Q: What does HSE06 ΔSCF on r2SCAN+rVV10 geometries give for a Si atom (bonded to 3 C and Se; one of 2 alike) of gaseous bis(trimethylsilyl)selenium (Se(SiMe3)2) (isolated, in vacuum) (remark: its lab check passed, but lacked some of these elements)?
A: The Si 2p3/2 core-electron binding energy (CEBE) relative to vacuum after calibration to a single measured line is 106.06 eV and the Si 2p3/2 XPS peak shift in binding energy, referenced to Si with 4 bonded H neighbours in SiH4 vapour is -1.04 eV.

Task: estimate the HSE06 ΔSCF on r2SCAN+rVV10 geometries result for a surface Si atom (bonded to 3 O, and to O of the adsorbate; 1.3 Å below the adsorbate-free surface's top heavy atom) beside reacted SiPh(OMe)3 (split into C8H11O2Si (on O) and CH3O (on Si)) on dried amorphous SiO2, with strained, exposed Si and 1.4 free OH per nm² (coverage 0.69 per nm²) (remark: its lab check passed, but had no case like this; one small patch, and a learned potential made the glass; the surface is metastable, as it has a lower form; other products may be lower).
Answer: BE(Si 2p3/2) relative to E_vac of the surface prior to adsorption (single-line experimental calibration) 108.46 eV and Si 2p3/2 relative binding energy (substrate line set to zero) -0.39 eV

Q: What does PBEsol ΔSCF on r2SCAN+rVV10 geometries give for a surface Si atom (bonded to 4 Ni and Si, and to C of the adsorbate; 0.1 Å above the adsorbate-free surface's top heavy atom; one of 2 alike) beside intact adsorbed hexafluorobutadiene on clean NiSi(010) surface (indexed in Pnma with b as the shortest axis) (at a coverage of 0.89/nm²) (remark: its lab check passed, but had no case like this; the thin slab distorts; the surface is metastable, as it has a lower form; at best metastable, as a reacted form is lower)?
A: The Si 2p3/2 binding energy (referenced to the Fermi level, calibrated to one measured line) is 99.47 eV and the Si 2p3/2 relative binding energy (substrate line set to zero) is -0.29 eV.

Task: estimate the r2SCAN ΔSCF on r2SCAN+rVV10 geometries result for a Si atom (in C3H9Si; bonded to 3 C, and to O of the surface) of reacted SiMe3Cl (split into C3H9Si (on O) and Cl (on Zn)) on bare a-InGaZnO4 (at a coverage of 0.86/nm²) (remark: its lab check passed, but had no case like this; one small patch, and a learned potential made the glass; other products may be lower).
Answer: BE(Si 2p3/2) relative to E_vac of the surface prior to adsorption (single-line experimental calibration) 106.95 eV

Q: What does RPBE ΔSCF on r2SCAN+rVV10 geometries give for a Si atom (bonded to 2 C and 2 N, and to O of the surface) of intact adsorbed SiMe2(NMe2)2 on half-monolayer (2×1) phase of O in triply coordinated sites on Mo(110) (at a coverage of 0.89/nm²) (remark: its lab check passed, but had no case like this)?
A: The Si 2p3/2 binding energy (referenced to the Fermi level, calibrated to one measured line) is 101.29 eV.

Task: estimate the RPBE ΔSCF on r2SCAN+rVV10 geometries result for a Si atom (bonded to 2 H and 2 Cl, and to N of the surface) of intact adsorbed SiH2Cl2 on bare TiN(100) (coverage 0.86 per nm²) (remark: its lab check passed, but had no case like this; at best metastable, as a reacted form is lower).
Answer: Si 2p3/2 binding energy (referenced to the Fermi level, calibrated to one measured line) 101.78 eV

Task: estimate the HSE06 ΔSCF on r2SCAN+rVV10 geometries result for a Si atom (bonded to 2 N and 2 C) of intact adsorbed SiMe2(NMe2)2 on a-HfO2 (6.7 OH/nm²) (at a coverage of 0.84/nm²) (remark: its lab check passed, but had no case like this; one small patch, and a learned potential made the glass).
Answer: BE(Si 2p3/2) relative to E_vac of the surface prior to adsorption (single-line experimental calibration) 105.62 eV

Q: What does RPBE ΔSCF on r2SCAN+rVV10 geometries give for a Si atom (bonded to O and 3 C) of intact adsorbed SiMe3(OMe) on Ir(111) (clean surface) (at a coverage of 0.98/nm²) (remark: its lab check passed, but had no case like this)?
A: The Si 2p3/2 binding energy (referenced to the Fermi level, calibrated to one measured line) is 100.79 eV.